Computed values

B_i at the CoSi2(111)/3C-SiC(111) CSL interface (both surfaces Si-terminated), 1.10 nm² of interface per solute atom, surface cell ratio 9:13, relative rotation 13.9°, residual SiC strain 1.5% / 1.5% by r2SCAN meta-GGA (remark: not checked against measurements; an idealized interface, with no sites tried inside the SiC) => segregation energy of the most favorable segregation site, with respect to an interstitial site in bulk CoSi2 (negative for binding) -3.03 eV
interstitial H at the Σ9 (221)[1-10] symmetric tilt grain boundary in fluorite CoSi2, most stable interstitial segregation site, A = 1.27 nm² per solute atom by r2SCAN meta-GGA (remark: not checked against measurements) => segregation energy, E_seg, with the solute at an interstitial site in bulk CoSi2 as reference (negative for attraction) -0.69 eV
interstitial H at the Si-terminated CoSi2(111)/Ta-terminated WC-type TaN(0001) coincidence interface, 0.86 nm² of interface per solute atom, surface cell ratio 7:12, relative rotation 10.9°, residual TaN strain -2.2% / -2.2% by RPBE (remark: not checked against measurements; an idealized interface, with no sites tried inside the TaN) => segregation energy of the most favorable segregation site, with respect to an interstitial site in bulk CoSi2 (negative for binding) -1.18 eV
interstitial F at the coincidence interface of Si-terminated CoSi2(111) with bcc Ta(110), solute coverage 1 atom per 1.22 nm², 5:8 coincidence cell, 24.7° rotation, Ta strained 0.5% and -1.5% by DFT (PBEsol) (remark: not checked against measurements; an idealized interface, with no sites tried inside the Ta) => segregation energy of the most favorable segregation site, with respect to an interstitial site in bulk CoSi2 (negative for binding) -2.19 eV
interstitial O at the coincidence interface of Si-terminated CoSi2(111) with Ti(0001), one solute atom per 0.86 nm², matched at 7:12 surface cells, rotated by 10.9°, Ti strained by -2.2% and -2.2% by DFT (PBEsol) (remark: not checked against measurements; an idealized interface, with no sites tried inside the Ti; the partner has distorted; the interface was relaxed in a higher electronic state) => segregation energy of the most favorable segregation site, with respect to an interstitial site in bulk CoSi2 (negative for binding) -4.87 eV
interstitial N at the coincidence interface of Si-terminated CoSi2(111) with β-Si3N4(0001), 0.49 nm² of interface per solute atom, surface cell ratio 4:1, relative rotation 0°, residual Si3N4 strain -1.2% / -1.2% by RPBE (remark: not checked against measurements; an idealized interface, with no sites tried inside the Si3N4) => segregation energy of the most favorable segregation site, with respect to an interstitial site in bulk CoSi2 (negative for binding) -1.72 eV
interstitial N at the coincidence interface of Si-terminated CoSi2(111) with N-terminated wurtzite AlN(000-1), one solute atom per 1.10 nm², matched at 9:13 surface cells, rotated by 13.9°, AlN strained by 0.7% and 0.7% by r2SCAN meta-GGA (remark: not checked against measurements; an idealized interface, with no sites tried inside the AlN) => segregation energy of the most favorable segregation site, with respect to an interstitial site in bulk CoSi2 (negative for binding) -2.32 eV
N interstitial at the coincidence-lattice interface between Si-terminated CoSi2(111) and Ru(0001), solute coverage 1 atom per 0.86 nm², 7:13 coincidence cell, 5.2° rotation, Ru strained 2% and 2% by r2SCAN meta-GGA (remark: not checked against measurements; an idealized interface, with no sites tried inside the Ru) => segregation energy of the most favorable segregation site, with respect to an interstitial site in bulk CoSi2 (negative for binding) -0.92 eV